PBE0-D3(BJ) on r2SCAN+rVV10 geometries run on amorphous Si42C10O64 cell representing H-free SiOC with 9 at.% C, reaction Si-C + NH3 → Si-NH2 + H-C of one molecule with one Si-C bond, one typical bond, r(Si–C) = 1.97 Å, CN(attacked Si) = 3 O + 1 C, CN(leaving C) = 4 Si, θ at C = 100°, 110°, 111° relative to the bond (remark: not checked against measurements; the glass is a bond-switching model; other bonds change too) finished: energy of the molecular precursor state relative to the gas-phase molecule plus the empty glass = 1.38 eV
transition-state theory on optB88-vdW//r2SCAN+rVV10 run on unpassivated a-Al2O3 slab without adsorbates, MoO2Cl2 adsorbed on a full inhibitor layer of (dimethylamino)trimethylsilane (bound by SiMe3(NMe2) → SiC4H12N* + CH3*; 0.9 per nm²), surface cell area 1.11 nm² (remark: not checked against measurements; one patch of a glass that a learned potential made; with estimated vibrations) finished: Arrhenius desorption activation energy of the intact molecule at 400 °C = 1.71 eV, log10 of the rate coefficient for molecular desorption in s⁻¹ at 250 °C = 2.5, log10 of the rate coefficient for molecular desorption in s⁻¹ at 400 °C = 6.2, log10 of the rate coefficient for molecular desorption in s⁻¹ at 550 °C = 8.5
HSE06-D3(BJ)//r2SCAN+rVV10 run on amorphous SiO2 surface bearing 4.1 OH groups per nm², reaction [C2H3O2]* + Ru(cymene)(chd) → [C2H3O2]Ru(cymene)* + chd (Ru(cymene)(chd) = (1,3-cyclohexadiene)(p-cymene)ruthenium) at a full inhibitor layer of acetic acid (bound by AcOH + OH* → C2H3O2* + H2O; 3.4 per nm²), surface cell area 1.45 nm² (remark: not checked against measurements; one patch of a glass that a learned potential made; the slab has a lower form) finished: ΔEr for non-interacting reactants going to non-interacting products = 2.97 eV
RPBE on rescaled PBEsol geometries run on Pt (platinum) (Fm-3m), free-standing 0.73 nm diameter [111] nanowire, 19 atoms per unit cell finished: density of states at the Fermi level = 1.57 states/(eV atom)
LAK ΔSCF on r2SCAN geometries run on amorphous In-Ga mixed oxide with a molar In-to-Ga ratio of 2:1, O atom (neighbours In at 2.08 Å (which has 5 O), In at 2.15 Å (5 O), In at 2.15 Å (5 O), In at 2.42 Å (6 O)), sample 1, generated by quenching, no defect introduced (remark: not checked against measurements; a learned potential made the glass) finished: O 1s binding energy relative to the average for oxygen in the defect-free film = -0.24 eV
r2SCAN with HSE06 band edges run on 3C-SiC (F-43m), Na on C's site (remark: not converged with the cell's size; a charge may not be stable) finished: (+1/+2) CTL above the VBM = 1.69 eV, (+1/+2) CTL below the CBM = 0.54 eV, (0/+1) CTL above the VBM = 1.88 eV, (0/+1) CTL below the CBM = 0.34 eV
ωB97M-V/C-PCM//B3LYP-D4 run on Si–N bond cleavage by aqueous NH2O⁻ in the silicon nitride cluster model SiF3-NHSiH3, with 3 extra explicit water molecules and 1 M etchant, via an associative route other than the lowest route identified (remark: this method missed its lab check; rough, as a constrained structure stands in for a saddle; ωB97M-V's Si-N barriers are far below those from measured etch rates) finished: overall free-energy barrier ΔG‡ (25 °C, largest climb from the reactants or any earlier minimum) = 34.9 kJ mol⁻¹
rev-vdW-DF2//r2SCAN+rVV10 run on Si2H6 adsorbed on β-Si3N4(0001) with 6.0 OH and 6.0 NH per nm², coverage 0.67 per nm², intact (remark: not checked against measurements; the surface is metastable, as it has a lower form) finished: electronic adsorption energy ΔE_ads, exothermic negative = -0.32 eV
B2GP-PLYP-D3(BJ)//ωB97X-D3(BJ) run on electron-impact fragmentation of AlBr3(CO) gas into the anion AlBr3⁻ and the cation CO⁺ (remark: not checked against measurements) finished: thermochemical threshold at 0 K = 13.01 eV
RPBE on r2SCAN geometries run on Mo (molybdenum) (Im-3m), Re on Mo's site at the coherent twin boundary on (112) (remark: not checked against measurements) finished: ΔE_seg (site adjacent to the fault plane, nearest position, negative = segregation favored) = -0.131 eV, segregation energy at the lowest-energy site near the fault (negative = bound) = -0.142 eV
r2SCAN+rVV10 run on cubic rocksalt (B1) GaN with zinc and tantalum substituting 33.3% and 16.7% of the cations, respectively, zero stress, one Ga24Zn16Ta8N48 special quasirandom structure (SQS) finished: average effective coordination number of Ga = 5.6, average bond length of Ga = 2.102 angstrom, average effective coordination number of Ta = 5.5, average bond length of Ta = 2.081 angstrom, average effective coordination number of Zn = 5.7, average bond length of Zn = 2.195 angstrom
r2SCAN meta-GGA run on amorphous InGaZnO4 of low density (5.24 g/cm³), O atom (bonded to 1 Ga and 2 Zn at 1.84 to 2.01 Å), defect-free, quenched sample 2 (remark: such values missed their lab check; a learned potential made the glass) finished: nuclear quadrupole coupling constant C_Q of ¹⁷O = 3.85 MHz, quadrupolar asymmetry parameter ηQ = 0.50
r2SCAN ΔSCF run on CaF2 (Fm-3m), vacancy of Ca next to a vacancy of F, charge -1, atom: F with 3 Ca at 2.24 to 2.25 Å, 2.6 Å from the defect (remark: such values missed their lab check, which had only other elements) finished: F 1s core-level shift (CLS) referenced to the ideal bulk crystal = -1.26 eV, initial-state term of ΔEB(F 1s) (defective minus perfect crystal) = -1.30 eV, final-state contribution to the F 1s core-level shift relative to the perfect crystal = 0.04 eV
r2SCAN with semicore states run on amorphous indium gallium zinc oxide with an atomic ratio of In:Ga:Zn = 2:3:1, O atom (bonded to 2 In and 1 Ga at 1.84 to 2.11 Å), sample 1, generated by quenching, no defect introduced (remark: such values missed their lab check; a learned potential made the glass) finished: nuclear quadrupole coupling constant C_Q of ¹⁷O = 5.64 MHz
ωB97X-D3(BJ) run on gaseous Si(NC4H8), name: (pyrrolidino)silicon finished: Si partial atomic charge (Hirshfeld) = 0.04 e, Hirshfeld charge on the pyrrolidino ligand = -0.04 e, spin population (Hirshfeld) of the silicon atom = 0.88, Hirshfeld spin population on the pyrrolidino ligand = 0.12
HSE06 hybrid DFT run on Si vacancy (V_Si) near the interface of a coherent Si0.5Ge0.5 film on Si(001), 0.7 Å into Si from interface 1, site bonded to 1 Ge and 3 Si (remark: one site in one model; one charge is only metastable; a nearby site is lower; a lower state of another sort isn't counted; this method missed its lab check) finished: vertical transition level relative to the valence band maximum of Si0.5Ge0.5, q = +1 → 0 = -0.19 eV, E_relax after vertical transition (+1 → 0) = 0.11 eV, ΔQ between the relaxed geometries of charge states +1 and 0 = 4.9 amu^½ Å